First-principles data

HfO2: monoclinic HfO2 with 1 O and 3 H added, in charge state −1, structure 9beda6
functional: r2SCAN meta-GGA
energy relative to the starting structure: -2.50 eV

GaSb grown in a hydrogen ambient (10^−1 bar, 700 °C, anion share 1) with Zn at a doping level of 10^19.3 cm⁻³ and given a post-growth anneal at 400 °C
functional: VASP (PBEsol with hybrid band edges)
log₁₀ of the free-hole density nh in cm⁻³: 19.30
log10 of the solubility limit in cm⁻³: 20.52
dopant supersaturation: -0.628 eV

Au2ZrAl intermetallic (Fm-3m)
functional: r2SCAN meta-GGA
calculated density: 11.78 g/cm3
E_compound − E_competing phases: 39 meV per atom
cohesive energy per atom: 4.61 eV/atom
electronic DOS g(EF): 0.30 per eV per atom

ilmenite-type CuVO3 (R-3)
functional: DD-r2SCANH with spin-orbit coupling
difference between the lowest direct and fundamental band gaps (E_dir − Eg) in DD-r2SCANH: 0.04 eV

KSiHS (P21/m)
functional: r2SCAN+rVV10
formation energy per atom: -0.8 eV/atom

thallium oxychloride (TlOCl) (R-3m)
functional: an optimally tuned hybrid with spin-orbit coupling
computed band-gap energy: 2.5 eV

silicon doped with 5×10¹⁶ cm⁻³ bismuth and strained by −0.3%
functional: VASP (PBEsol)
remark: the next with an even envelope
energy splitting to the next level: 15.1 meV

H/diamond(111) at a strain of −1%
functional: DFT (PBEsol)
remark: counted from the hydrogen-terminated face
additional surface stress: 0.000 N/m